First-principles data

bare W(110) surface, band of the symmetric C-H stretch of CH3 bonded to Si (one mode per cell) at the reacting site after the step SiMe3(NMe2) → SiMe3* + NMe2*, 1.1 nm² surface cell; rev-vdW-DF2 (remark: such values missed their lab check in r2SCAN+rVV10; the product may have lower forms); harmonic wavenumber 2908 cm-1
bare C54-phase TiSi<sub>2</sub>(001), surface Ti atom (bonded to H and 8 Si, and to C of the adsorbate; level with the adsorbate-free surface's top heavy atom; one of 2 alike) beside intact adsorbed Ti(OiPr)4, surface coverage 0.64 nm⁻²; PBEsol ΔSCF on r²SCAN+rVV10 geometries (remark: its lab check passed, but had no case like this; the thin slab distorts; the surface is metastable, as it has a lower form; its calibration, in a metal, may not carry over); core-level Ti 2p3/2 binding energy (from the Fermi level, calibrated to one measured line) 453.78 eV